Simulation summary

HSE06 with spin–orbit coupling gives mobile holes (h⁺) in Zn2SiS4 [I-42m] a (S²σ/τ)_max at room temperature of 20 ×10¹⁰ W/(m K² s), a (S²σ/τ)_max at T = 600 K of 42 ×10¹⁰ W/(m K² s) and a (S²σ/τ)_max at T = 900 K of 51 ×10¹⁰ W/(m K² s).
HSE06 with spin–orbit coupling gives electrons in LaScMoO6 [P312] a (S²σ/τ)_max at room temperature of 7.5 ×10¹⁰ W/(m K² s), a (S²σ/τ)_max at T = 600 K of 15 ×10¹⁰ W/(m K² s) and a (S²σ/τ)_max at T = 900 K of 17 ×10¹⁰ W/(m K² s).